DFT results

At the PBEsol level, ReMoO6 (No. 99) shows a mean atomic volume of 13.5 Å^3/atom. At the PW91 level, a (110)-oriented surface of tantalum arsenide (TaAs) (No. 109) (thickness t = 3.6 Å) (remark: doubtful: it includes the strain energy of another functional's geometry) shows a specific surface energy of 1.68 J/m^2.